Calculated properties

Within r2SCAN, Hf on the Sc site in cubic ScTaAl4 (space group F-43m) (1 in 4) is found to have a density of states within about 0.4 eV of the Fermi level of 0.305 states/eV per atom.